Relaxed structures from a DFT study of a C dangling bond (backed by three Si, a C adatom over a second-layer C) near the interface of SiO2 on the polar faces of 4H-SiC

They can include metastable forms and reference structures, such as a clean host or a free molecule. Learned potentials proposed many of the starting structures, and made any amorphous part.

A reaction's end (C91H9O64Si120, net moment 1 μB), relaxed in r2SCAN:
284
Lattice="11.0972 0 0 -0.4268 11.089 0 -0.8096 0.6209 25.9901" pbc="T T T"
C 4.061 4.635 0.495
C 4.934 1.634 0.64
C 3.172 7.625 0.619
C 7.963 1.041 0.728
C 0.974 5.302 0.72
C 6.159 6.862 0.69
C 8.277 9.028 0.691
C 10.853 0.112 0.755
C 1.888 2.382 0.752
C 10.016 3.052 0.777
C 7.035 3.89 0.768
C 9.185 6.067 0.808
C 0.185 8.289 0.795
C 5.306 9.816 0.775
C 2.32 10.561 0.751
Si 3.628 2.898 1.227
Si 2.756 5.853 1.164
Si 6.599 2.175 1.34
Si 5.74 5.129 1.284
Si 7.855 7.321 1.343
Si 4.88 8.085 1.325
Si 1.898 8.818 1.336
Si 7.036 10.321 1.264
Si 1.461 0.661 1.372
Si 0.608 3.579 1.376
Si 8.74 4.318 1.383
Si -0.223 6.585 1.429
Si 9.985 9.499 1.368
Si 4.036 11.043 1.355
Si 9.636 1.365 1.487
C 2.756 5.843 3.12
C 6.599 2.151 3.228
C 3.625 2.898 3.156
C 5.733 5.111 3.187
C 7.88 7.319 3.227
C 4.883 8.071 3.21
C 1.91 8.805 3.225
C 7.039 10.312 3.185
C 4.04 11.036 3.234
C 1.473 0.668 3.253
C 9.607 1.388 3.323
C 0.623 3.609 3.255
C 8.74 4.356 3.256
C -0.217 6.571 3.282
C 10.004 9.521 3.251
Si 3.19 1.178 3.85
Si 5.315 3.387 3.837
Si 2.346 4.125 3.816
Si 7.443 5.594 3.849
Si 4.454 6.34 3.819
Si 1.502 7.071 3.846
Si 6.597 8.57 3.831
Si 6.176 0.429 3.855
Si 0.215 1.895 3.914
Si 8.303 2.632 3.885
Si 10.45 4.843 3.886
Si 9.586 7.804 3.882
Si 3.612 9.306 3.859
Si 0.624 10.025 3.873
Si 8.732 10.751 3.892
C 5.321 3.381 5.739
C 2.35 4.124 5.73
C 7.449 5.596 5.742
C 4.462 6.342 5.725
C 1.501 7.072 5.743
C 6.598 8.565 5.733
C 6.178 0.419 5.75
C 3.193 1.173 5.753
C 0.208 1.897 5.789
C 8.304 2.632 5.767
C 10.449 4.849 5.766
C 9.591 7.807 5.765
C 3.616 9.303 5.755
C 0.629 10.028 5.767
C 8.732 10.756 5.774
Si 1.49 0.668 6.397
Si 9.587 1.397 6.385
Si 6.594 2.14 6.378
Si 3.622 2.893 6.383
Si 0.646 3.628 6.38
Si 8.734 4.361 6.373
Si 5.739 5.111 6.363
Si 2.771 5.843 6.38
Si -0.21 6.578 6.37
Si 7.872 7.327 6.364
Si 4.893 8.066 6.37
Si 1.915 8.797 6.385
Si 10.018 9.531 6.394
Si 7.023 10.278 6.393
Si 4.046 11.027 6.387
C 5.739 5.112 8.25
C -0.205 6.582 8.246
C 7.872 7.332 8.243
C 1.491 0.67 8.285
C 9.587 1.396 8.26
C 6.592 2.132 8.264
C 3.626 2.888 8.283
C 0.652 3.628 8.26
C 8.738 4.36 8.252
C 2.771 5.842 8.279
C 4.898 8.064 8.266
C 1.917 8.797 8.276
C 10.021 9.536 8.278
C 7.024 10.282 8.285
C 4.046 11.023 8.285
Si 9.172 6.112 8.838
Si 7.883 0.921 8.916
Si 4.894 1.654 8.943
Si 1.923 2.401 8.92
Si 10.043 3.114 8.86
Si 7.005 3.862 8.855
Si 4.047 4.609 8.924
Si 1.062 5.348 8.909
Si 6.174 6.832 8.898
Si 3.199 7.567 8.916
Si 0.208 8.301 8.901
Si 8.307 9.048 8.903
Si 5.319 9.785 8.923
Si 2.343 10.524 8.913
Si -0.651 11.267 8.902
C 10.053 3.107 10.727
C 6.999 3.854 10.713
C 9.173 6.119 10.691
C 7.889 0.927 10.826
C 1.927 2.407 10.822
C 4.055 4.612 10.834
C 1.062 5.344 10.815
C 6.178 6.832 10.798
C 3.204 7.569 10.823
C 0.205 8.294 10.793
C 8.307 9.05 10.798
C 5.32 9.784 10.831
C 2.341 10.524 10.801
C -0.65 11.273 10.79
C 4.895 1.652 10.876
Si 8.737 4.366 11.157
Si 1.488 0.675 11.407
Si 9.605 1.422 11.442
Si 0.624 3.618 11.445
Si 5.785 5.098 11.427
Si -0.244 6.559 11.409
Si 7.896 7.304 11.402
Si 1.908 8.8 11.421
Si 10.027 9.544 11.395
Si 7.031 10.286 11.437
Si 6.619 2.167 11.47
Si 3.616 2.903 11.51
Si 2.772 5.843 11.453
Si 4.911 8.059 11.472
Si 4.032 10.999 11.485
C 8.723 4.373 12.898
C 1.495 0.675 13.265
C 5.828 5.096 13.312
C 2.781 5.86 13.349
C -0.27 6.529 13.317
C 7.915 7.287 13.288
C 1.889 8.798 13.296
C 10.032 9.557 13.268
C 7.032 10.297 13.333
C 9.614 1.437 13.393
C 6.638 2.177 13.412
C 0.601 3.611 13.371
C 4.926 8.055 13.428
C 4.028 10.98 13.408
C 3.604 2.923 13.482
Si 8.401 2.833 13.89
Si 10.261 4.758 13.856
Si 7.627 5.479 13.933
Si 4.531 6.292 13.944
Si 1.433 7.075 13.902
Si 9.608 7.818 13.852
Si 6.675 8.555 13.933
Si 0.632 10.048 13.887
Si 8.751 10.786 13.913
Si 6.169 0.436 13.981
Si 3.175 1.149 13.973
Si 0.244 1.874 13.98
Si 5.37 3.426 14.001
Si 2.255 4.195 14.039
Si 3.559 9.218 14.046
C 8.915 4.22 15.122
H 1.286 7.156 15.349
O 9.537 7.974 15.494
O 0.664 10.216 15.537
O 6.03 0.423 15.597
O 2.961 1.017 15.605
O 0.438 1.669 15.642
O 5.518 3.647 15.638
O 1.94 4.496 15.646
O 4.615 6.137 15.588
O 7.003 8.596 15.61
O 8.747 10.563 15.559
O 7.204 6.054 15.693
O 3.308 8.93 15.662
H 7.038 7.022 15.892
Si 8.524 9.07 16.144
Si 1.525 0.551 16.224
H 7.901 5.656 16.253
Si 5.122 4.921 16.566
H 10.374 1.877 17.06
Si 2.341 5.115 17.101
O 2.391 6.736 17.144
Si 3.046 8.226 17.119
Si 6.172 0.768 17.157
O 7.412 1.783 17.311
O 3.802 4.508 17.417
O 8.736 8.985 17.716
O 4.848 1.506 17.75
O 6.113 5.31 17.788
O 4.518 8.161 17.782
O 1.202 11.505 17.827
O 9.997 1.623 17.915
O 6.003 10.427 17.893
O 2.073 9.108 18.071
O 1.43 4.555 18.319
Si 8.569 2.192 18.361
O 8.611 3.813 18.521
Si 5.518 9.075 18.648
O 8.856 6.494 18.691
Si 1.445 10.323 18.94
Si 8.35 8.016 18.955
O 6.742 8.101 19.048
Si 4.493 2.216 19.169
O 2.922 2.572 19.298
Si 5.776 5.045 19.379
O 5.397 3.486 19.524
Si 8.616 5.095 19.505
Si 1.818 3.689 19.649
O 0.019 10.012 19.626
O 8.158 1.457 19.751
H 4.737 5.931 19.898
O 4.775 9.52 19.996
O 0.46 3 20.204
O 7.16 5.255 20.2
O 2.446 10.658 20.191
O 4.922 1.131 20.28
O 9.016 8.597 20.291
O 9.744 4.89 20.639
Si 4.003 10.746 20.686
Si 10.068 9.706 20.818
O 2.383 4.644 20.865
Si 8.64 1.178 21.262
Si -0.574 3.625 21.297
O 9.239 11.006 21.307
O 9.461 2.501 21.735
O 1.042 6.713 21.747
O -0.241 9.041 22.068
O 7.315 0.921 22.179
Si 1.622 5.253 22.168
O 4.485 10.66 22.231
O 0.362 4.245 22.492
Si 0.189 7.653 22.753
Si 5.602 11.516 23.058
O 9.961 6.812 23.201
O 2.517 5.501 23.497
O 5.215 1.568 23.828
O 1.142 7.929 24.039
O 8.834 4.467 24.095
O 4.109 3.703 24.217
O 9.773 2.038 24.312
O 5.071 5.993 24.298
O 3.936 8.186 24.261
O 6.678 8.245 24.271
O 2.391 10.122 24.33
O 8.706 10.382 24.324
O 6.157 10.649 24.291
O 0 11.236 24.327
O 2.616 1.59 24.363
Si 9.592 5.884 24.467
Si 3.67 5.178 24.595
Si 4.072 2.207 24.746
Si 5.32 7.514 24.812
Si 2.442 8.567 24.761
Si 7.315 9.672 24.827
Si 1.499 11.323 24.899
Si 9.633 11.629 24.88
Si 8.802 3.126 25.039
O 7.45 2.141 25.318
O -0.09 5.671 25.278
O 8.55 6.769 25.35
H 0.997 3.015 25.647
H 6.257 4.498 25.664
H -0.643 8.863 25.69
H 4.465 10.448 25.673

A reaction's end (C91H9O64Si120, net moment 1 μB), relaxed in r2SCAN:
284
Lattice="11.0972 0 0 -0.4268 11.089 0 -0.8096 0.6209 25.9901" pbc="T T T"
C 4.059 4.634 0.498
C 4.931 1.634 0.642
C 3.169 7.624 0.62
C 7.959 1.04 0.731
C 0.97 5.3 0.721
C 6.156 6.862 0.693
C 8.274 9.026 0.695
C 10.848 0.111 0.755
C 1.884 2.382 0.752
C 10.012 3.051 0.778
C 7.032 3.889 0.771
C 9.182 6.066 0.808
C 0.181 8.288 0.796
C 5.302 9.815 0.777
C 2.316 10.56 0.751
Si 3.624 2.898 1.227
Si 2.752 5.852 1.164
Si 6.595 2.175 1.342
Si 5.736 5.129 1.286
Si 7.852 7.32 1.345
Si 4.876 8.084 1.326
Si 1.894 8.817 1.335
Si 7.032 10.32 1.265
Si 1.457 0.661 1.371
Si 0.603 3.578 1.377
Si 8.736 4.316 1.384
Si -0.227 6.584 1.429
Si 9.981 9.499 1.369
Si 4.032 11.042 1.355
Si 9.631 1.365 1.488
C 2.75 5.842 3.122
C 6.594 2.151 3.23
C 3.619 2.899 3.157
C 5.728 5.111 3.189
C 7.875 7.318 3.228
C 4.878 8.071 3.212
C 1.904 8.804 3.224
C 7.034 10.311 3.188
C 4.035 11.035 3.234
C 1.467 0.668 3.252
C 9.601 1.389 3.324
C 0.617 3.609 3.257
C 8.735 4.356 3.258
C -0.223 6.57 3.283
C 9.998 9.521 3.252
Si 3.184 1.178 3.848
Si 5.31 3.387 3.837
Si 2.338 4.124 3.817
Si 4.449 6.339 3.819
Si 1.495 7.071 3.846
Si 6.592 8.57 3.832
Si 6.171 0.43 3.856
Si 0.209 1.896 3.916
Si 8.298 2.633 3.888
Si 10.444 4.843 3.889
Si 7.438 5.593 3.851
Si 9.581 7.803 3.883
Si 3.606 9.306 3.857
Si 0.619 10.025 3.871
Si 8.727 10.753 3.894
C 3.185 1.172 5.75
C 5.314 3.381 5.739
C 2.339 4.123 5.733
C 7.443 5.595 5.746
C 4.455 6.341 5.726
C 1.49 7.072 5.744
C 6.593 8.565 5.733
C 6.171 0.422 5.75
C 0.201 1.898 5.792
C 8.298 2.634 5.771
C 10.441 4.849 5.771
C 9.585 7.807 5.766
C 3.608 9.304 5.752
C 0.623 10.029 5.764
C 8.727 10.76 5.778
Si 1.483 0.667 6.394
Si 9.581 1.402 6.394
Si 6.587 2.143 6.381
Si 3.614 2.891 6.379
Si 0.634 3.627 6.388
Si 8.727 4.362 6.38
Si 5.732 5.108 6.364
Si 2.761 5.843 6.376
Si -0.22 6.578 6.374
Si 7.868 7.326 6.366
Si 4.885 8.067 6.364
Si 1.907 8.798 6.383
Si 10.014 9.532 6.392
Si 7.016 10.281 6.389
Si 4.038 11.028 6.384
C 7.869 7.331 8.247
C 1.484 0.669 8.28
C 9.582 1.404 8.273
C 6.586 2.139 8.27
C 3.616 2.884 8.276
C 0.635 3.627 8.273
C 8.73 4.362 8.261
C 5.732 5.108 8.253
C 2.757 5.843 8.271
C -0.22 6.58 8.255
C 4.886 8.068 8.256
C 1.906 8.797 8.274
C 10.017 9.537 8.274
C 7.016 10.286 8.277
C 4.038 11.026 8.281
Si 7.875 0.923 8.917
Si 4.89 1.656 8.941
Si 1.914 2.397 8.915
Si 10.023 3.126 8.892
Si 7.008 3.865 8.872
Si 4.029 4.608 8.906
Si 1.052 5.349 8.91
Si 9.16 6.103 8.858
Si 6.161 6.837 8.882
Si 3.189 7.568 8.908
Si 0.198 8.298 8.903
Si 8.301 9.056 8.891
Si 5.311 9.788 8.914
Si 2.336 10.523 8.909
Si -0.657 11.267 8.901
C 7 3.862 10.742
C 9.154 6.11 10.725
C 7.883 0.929 10.822
C 1.919 2.398 10.812
C 10.024 3.127 10.782
C 4.024 4.608 10.804
C 1.05 5.344 10.815
C 6.159 6.84 10.772
C 3.192 7.569 10.812
C 0.194 8.287 10.798
C 8.302 9.066 10.776
C 5.313 9.789 10.817
C 2.336 10.521 10.797
C -0.654 11.27 10.786
C 4.895 1.656 10.876
Si 8.713 4.38 11.285
Si 1.484 0.67 11.404
Si 9.599 1.41 11.444
Si 0.63 3.614 11.444
Si 5.74 5.104 11.374
Si 2.759 5.847 11.445
Si -0.254 6.551 11.423
Si 7.874 7.336 11.361
Si 1.901 8.798 11.418
Si 10.02 9.541 11.392
Si 7.021 10.291 11.432
Si 6.623 2.166 11.481
Si 3.607 2.9 11.496
Si 4.897 8.068 11.456
Si 4.028 11 11.479
C 8.678 4.411 13.085
C 5.751 5.107 13.231
C 7.877 7.344 13.227
C 1.496 0.664 13.26
C 0.63 3.595 13.35
C 2.767 5.864 13.344
C -0.279 6.508 13.344
C 1.884 8.794 13.291
C 10.027 9.537 13.266
C 7.021 10.301 13.319
C 9.622 1.405 13.373
C 6.657 2.177 13.432
C 4.907 8.068 13.396
C 4.028 10.982 13.399
C 3.608 2.917 13.456
Si 7.456 5.619 13.773
Si 9.583 7.801 13.843
Si 10.313 4.713 13.915
Si 4.511 6.317 13.917
Si 1.425 7.077 13.907
Si 6.642 8.567 13.946
Si 0.628 10.037 13.885
Si 8.743 10.76 13.911
Si 6.17 0.432 13.977
Si 3.176 1.145 13.96
Si 0.247 1.86 13.979
Si 8.453 2.781 13.965
Si 5.367 3.425 13.973
Si 2.278 4.188 14.028
Si 3.555 9.223 14.036
C 9.491 3.704 15.319
O 7.372 5.559 15.422
H 1.285 7.161 15.355
O 4.701 6.175 15.544
O 9.475 7.912 15.48
O 0.681 10.197 15.533
O 6.045 0.405 15.592
O 2.971 1.017 15.592
O 0.443 1.637 15.64
O 5.5 3.634 15.599
O 2.006 4.477 15.643
O 6.96 8.605 15.582
O 8.749 10.521 15.551
O 3.329 8.945 15.654
H 8.04 5.953 15.992
Si 8.458 9.023 16.126
Si 1.545 0.533 16.218
H 9.516 3.749 16.399
Si 5.248 4.966 16.504
H 10.362 1.713 17.088
Si 2.438 5.124 17.082
O 2.432 6.745 17.103
Si 3.079 8.236 17.111
Si 6.2 0.734 17.152
O 7.428 1.77 17.313
O 3.921 4.58 17.391
O 4.865 1.444 17.749
O 6.243 5.341 17.726
O 8.726 8.951 17.694
O 4.543 8.166 17.786
O 1.226 11.5 17.821
O 6.066 10.399 17.882
O 9.992 1.523 17.962
O 2.098 9.105 18.068
O 1.523 4.568 18.302
Si 8.575 2.139 18.389
O 8.678 3.764 18.528
Si 5.561 9.06 18.649
O 8.904 6.464 18.674
Si 8.373 7.981 18.937
Si 1.477 10.323 18.937
Si 4.547 2.209 19.147
O 6.767 8.072 19.074
O 2.984 2.59 19.286
Si 5.839 5.043 19.298
O 5.481 3.474 19.423
Si 8.659 5.07 19.491
Si 1.879 3.703 19.638
O 0.057 10.017 19.636
O 8.131 1.436 19.778
H 4.785 5.911 19.812
O 4.823 9.54 19.988
O 0.513 3.01 20.172
O 7.199 5.232 20.17
O 2.49 10.672 20.176
O 4.965 1.154 20.292
O 9.064 8.564 20.261
O 9.778 4.87 20.635
Si 4.044 10.761 20.677
Si 10.09 9.686 20.805
O 2.425 4.652 20.867
Si 8.658 1.157 21.274
Si -0.528 3.605 21.277
O 9.236 10.971 21.297
O 9.52 2.466 21.71
O 1.049 6.702 21.745
O -0.23 9.03 22.067
O 7.346 0.927 22.216
Si 1.645 5.247 22.164
O 4.511 10.665 22.228
O 0.398 4.221 22.48
Si 0.195 7.641 22.751
Si 5.616 11.52 23.068
O 9.965 6.8 23.198
O 2.525 5.506 23.5
O 5.217 1.569 23.833
O 1.143 7.918 24.041
O 8.832 4.463 24.094
O 4.108 3.701 24.22
O 9.764 2.034 24.31
O 5.076 5.991 24.304
O 3.936 8.185 24.263
O 6.678 8.244 24.274
O 2.385 10.118 24.329
O 8.705 10.378 24.327
O 6.154 10.649 24.307
O -0.003 11.238 24.327
O 2.618 1.586 24.363
Si 9.591 5.88 24.466
Si 3.674 5.177 24.599
Si 4.072 2.206 24.748
Si 5.32 7.513 24.815
Si 2.441 8.562 24.761
Si 7.314 9.67 24.832
Si 1.497 11.32 24.898
Si 9.63 11.628 24.881
Si 8.797 3.124 25.04
O 7.446 2.14 25.321
O -0.093 5.665 25.28
O 8.549 6.766 25.349
H 0.992 3.015 25.647
H 6.254 4.497 25.666
H -0.649 8.861 25.69
H 4.462 10.446 25.675

A reaction's end (C91H9O64Si120, net moment 1 μB), relaxed in r2SCAN:
284
Lattice="11.0972 0 0 -0.4268 11.089 0 -0.8096 0.6209 25.9901" pbc="T T T"
C 4.06 4.634 0.501
C 4.931 1.633 0.639
C 3.168 7.624 0.621
C 7.959 1.041 0.729
C 0.97 5.301 0.721
C 6.156 6.862 0.694
C 8.274 9.027 0.694
C 10.849 0.11 0.756
C 1.884 2.381 0.752
C 10.011 3.051 0.778
C 7.031 3.889 0.771
C 9.182 6.066 0.807
C 0.181 8.288 0.796
C 5.302 9.815 0.775
C 2.316 10.559 0.751
Si 3.624 2.897 1.227
Si 2.752 5.852 1.164
Si 6.594 2.174 1.341
Si 5.737 5.129 1.288
Si 7.852 7.321 1.345
Si 4.875 8.084 1.326
Si 1.893 8.817 1.335
Si 7.032 10.32 1.263
Si 1.457 0.66 1.372
Si 0.604 3.578 1.376
Si 8.736 4.317 1.383
Si -0.227 6.584 1.428
Si 9.981 9.498 1.37
Si 4.032 11.042 1.354
Si 9.631 1.364 1.487
C 2.748 5.842 3.12
C 6.592 2.15 3.229
C 3.618 2.897 3.156
C 5.726 5.11 3.19
C 7.873 7.318 3.228
C 4.876 8.07 3.211
C 1.902 8.804 3.225
C 7.032 10.31 3.185
C 4.033 11.034 3.234
C 1.466 0.667 3.253
C 9.6 1.387 3.323
C 0.616 3.608 3.256
C 8.733 4.355 3.257
C -0.224 6.57 3.283
C 9.997 9.519 3.253
Si 3.182 1.177 3.85
Si 5.307 3.385 3.837
Si 2.338 4.124 3.815
Si 7.436 5.593 3.85
Si 4.446 6.339 3.818
Si 1.494 7.071 3.846
Si 6.59 8.569 3.831
Si 6.169 0.428 3.855
Si 0.208 1.894 3.914
Si 8.296 2.631 3.885
Si 10.443 4.842 3.886
Si 9.579 7.803 3.883
Si 3.604 9.305 3.858
Si 0.616 10.025 3.874
Si 8.724 10.75 3.892
C 6.168 0.416 5.749
C 5.31 3.379 5.739
C 2.339 4.123 5.73
C 7.44 5.594 5.743
C 4.451 6.341 5.725
C 1.49 7.072 5.743
C 6.588 8.563 5.732
C 3.181 1.171 5.754
C 0.198 1.896 5.79
C 8.294 2.631 5.767
C 10.44 4.848 5.767
C 9.582 7.806 5.767
C 3.605 9.302 5.754
C 0.619 10.028 5.769
C 8.722 10.754 5.775
Si 1.478 0.667 6.399
Si 9.576 1.395 6.386
Si 6.583 2.137 6.375
Si 3.609 2.891 6.382
Si 0.636 3.627 6.38
Si 8.725 4.36 6.373
Si 5.727 5.109 6.359
Si 2.759 5.842 6.379
Si -0.22 6.577 6.371
Si 7.862 7.325 6.362
Si 4.882 8.065 6.367
Si 1.904 8.797 6.386
Si 10.008 9.53 6.396
Si 7.013 10.277 6.392
Si 4.034 11.024 6.385
C 5.725 5.11 8.245
C -0.217 6.581 8.25
C 7.86 7.331 8.241
C 1.475 0.67 8.29
C 9.574 1.393 8.26
C 6.579 2.128 8.26
C 3.609 2.885 8.282
C 0.639 3.628 8.261
C 8.728 4.358 8.252
C 2.755 5.841 8.278
C 4.884 8.063 8.264
C 1.903 8.797 8.277
C 10.008 9.535 8.281
C 7.012 10.28 8.285
C 4.032 11.02 8.282
Si 6.992 3.859 8.845
Si 9.159 6.112 8.836
Si 7.871 0.918 8.917
Si 4.879 1.651 8.935
Si 1.905 2.402 8.925
Si 10.034 3.109 8.86
Si 4.03 4.608 8.916
Si 1.049 5.346 8.915
Si 6.161 6.831 8.891
Si 3.185 7.566 8.916
Si 0.194 8.301 8.903
Si 8.293 9.046 8.905
Si 5.305 9.784 8.921
Si 2.328 10.524 8.914
Si -0.667 11.266 8.909
C 10.044 3.099 10.726
C 6.985 3.85 10.702
C 9.157 6.117 10.69
C 7.873 0.922 10.829
C 1.9 2.411 10.832
C 4.033 4.608 10.821
C 1.046 5.344 10.827
C 6.162 6.829 10.79
C 3.189 7.568 10.822
C 0.189 8.295 10.795
C 8.292 9.045 10.802
C 5.306 9.783 10.826
C 2.323 10.526 10.802
C -0.672 11.273 10.802
C 4.876 1.648 10.861
Si 8.729 4.357 11.132
Si 1.468 0.676 11.413
Si 5.762 5.092 11.395
Si -0.261 6.562 11.411
Si 7.876 7.3 11.397
Si 1.894 8.802 11.42
Si 10.01 9.542 11.403
Si 7.015 10.279 11.445
Si 9.583 1.423 11.458
Si 6.596 2.162 11.455
Si 3.598 2.897 11.496
Si 0.6 3.625 11.473
Si 2.761 5.843 11.458
Si 4.896 8.06 11.468
Si 4.018 10.998 11.479
C 8.747 4.341 12.87
C 1.47 0.677 13.271
C 5.8 5.078 13.275
C -0.287 6.538 13.316
C 7.893 7.273 13.299
C 1.877 8.801 13.291
C 10.011 9.556 13.277
C 7.015 10.279 13.336
C 9.581 1.446 13.436
C 6.604 2.171 13.388
C 3.583 2.911 13.445
C 0.567 3.629 13.433
C 2.781 5.856 13.362
C 4.914 8.055 13.412
C 4.014 10.979 13.402
Si 7.603 5.446 13.805
Si 8.334 2.846 13.88
Si 10.217 4.805 13.909
Si 4.545 6.3 13.936
Si 1.427 7.077 13.897
Si 9.591 7.815 13.856
Si 0.617 10.045 13.894
Si 8.725 10.775 13.937
Si 6.159 0.424 13.972
Si 3.159 1.146 13.962
Si 0.222 1.875 14.005
Si 5.332 3.411 13.977
Si 2.267 4.181 14.047
Si 6.653 8.53 13.974
Si 3.552 9.217 14.038
C 8.672 4.371 15.098
H 1.307 7.191 15.34
O 9.535 7.95 15.501
O 0.671 10.211 15.542
O 6.054 0.426 15.589
O 2.958 1.027 15.595
O 5.449 3.627 15.61
O 4.789 6.175 15.563
O 6.985 8.569 15.609
O 8.732 10.525 15.573
O 0.425 1.655 15.665
O 2.129 4.401 15.665
O 3.326 8.949 15.657
Si 8.475 9.022 16.147
Si 1.535 0.546 16.23
O -0.135 5.614 16.425
Si 5.15 4.923 16.545
H -0.566 6.482 16.456
H 10.319 5.013 16.825
H 10.389 1.719 17.075
Si 2.348 5.134 17.106
O 2.426 6.756 17.095
Si 3.077 8.24 17.114
Si 6.217 0.747 17.151
O 7.438 1.79 17.313
O 3.86 4.632 17.472
O 6.269 5.277 17.655
O 8.758 8.964 17.712
O 4.877 1.448 17.751
O 4.543 8.176 17.783
O 1.228 11.508 17.831
O 10.007 1.521 17.942
O 6.081 10.405 17.875
O 2.096 9.11 18.071
Si 8.607 2.173 18.363
O 1.5 4.544 18.356
O 8.764 3.798 18.469
Si 5.574 9.062 18.638
O 8.961 6.493 18.695
Si 8.388 7.994 18.949
Si 1.484 10.329 18.944
O 6.778 8.063 19.047
Si 4.566 2.205 19.156
Si 5.884 5.033 19.25
O 3.005 2.579 19.317
O 5.499 3.475 19.416
Si 8.713 5.076 19.468
O 0.066 10.018 19.647
Si 1.895 3.684 19.679
O 8.161 1.502 19.771
H 4.85 5.931 19.753
O 4.847 9.538 19.986
O 7.242 5.217 20.121
O 0.541 2.975 20.228
O 2.508 10.672 20.174
O 4.995 1.146 20.292
O 9.045 8.595 20.282
O 9.815 4.863 20.625
Si 4.063 10.757 20.675
Si 10.09 9.705 20.814
O 2.438 4.647 20.898
Si 8.664 1.186 21.269
Si -0.513 3.603 21.301
O 9.247 11.003 21.29
O 9.517 2.487 21.742
O 1.053 6.71 21.752
O -0.235 9.04 22.075
O 7.347 0.935 22.2
Si 1.649 5.258 22.181
O 4.521 10.661 22.228
O 0.401 4.237 22.505
Si 0.192 7.649 22.754
Si 5.623 11.526 23.063
O 9.963 6.804 23.198
O 2.526 5.526 23.516
O 5.218 1.575 23.824
O 1.136 7.926 24.046
O 8.832 4.465 24.095
O 4.101 3.704 24.218
O 9.767 2.035 24.317
O 5.081 5.99 24.309
O 3.934 8.181 24.264
O 6.675 8.25 24.273
O 2.39 10.118 24.33
O 8.71 10.377 24.327
O 6.164 10.661 24.304
O -0.001 11.239 24.327
O 2.619 1.585 24.361
Si 9.59 5.882 24.466
Si 3.677 5.18 24.606
Si 4.073 2.207 24.744
Si 5.32 7.514 24.816
Si 2.44 8.562 24.762
Si 7.316 9.673 24.831
Si 1.498 11.32 24.898
Si 9.632 11.627 24.882
Si 8.797 3.126 25.041
O 7.444 2.144 25.32
O -0.094 5.668 25.28
O 8.548 6.768 25.348
H 0.992 3.013 25.647
H 6.253 4.498 25.667
H -0.649 8.861 25.691
H 4.46 10.446 25.673
